Computed values

Crystal & Symmetry & Case & Theory & Remark & Defect formation energy [eV] \\
\hline
MnRu$_2$As (manganese ruthenium arsenide) & Fm$\bar{3}$m & neutral Ru-site vacancy, 32 atoms per supercell, pure elements as reference & PET-OMat-S (machine-learned potential) & - & 0.08 \\
Cd$_6$SSe$_2$Te$_3$ & Cm & neutral Cd-site vacancy (site 6 of 6), 36 atoms per supercell, pure elements as reference & DFT (PBEsol) & - & 2.65 \\
SnHf$_2$MoS$_8$ (tin hafnium molybdenum sulfide) & C2/m & neutral Hf-site vacancy, 24 atoms per supercell, pure elements as reference & DFT (PBEsol) & - & 7.15 \\
Y$_4$AuAg$_3$ intermetallic & P4/mmm & neutral Au interstitial, 32 atoms per supercell, pure elements as reference & r2SCAN meta-GGA & doubtful & 0.80 \\